DFT results

Task: estimate the MS-B86bl result for an aluminum dopant on a silicon site (next to 3 Ge, 2 Si and 5 W) in ordered WGe0.75Si1.25 (space group Amm2, orthorhombic) (x_Al = 5%).
Answer: DOS within ~0.4 eV of EF 0.200 states/eV per atom

Task: estimate the DFT (r2SCAN) result for a lead dopant on a manganese site in Rb2MnF5 (space group P4/mmm, tetragonal) (1 out of 4).
Answer: substitutional energy 3.59 eV

Q: What does TM give for the (110) surface of Ti2CrZn (space group P4/mmm) (6.5 Å film) (remark: doubtful: it includes the strain energy of another functional's geometry)?
A: The surface energy γ is 2.57 J/m2.

Q: What does HSEsol give for a gallium dopant on a copper site (site 2 of 3) in η2-AlCu (x_Ga = 6.67%)?
A: The DOS within ~0.4 eV of EF is 0.184 states/eV per atom.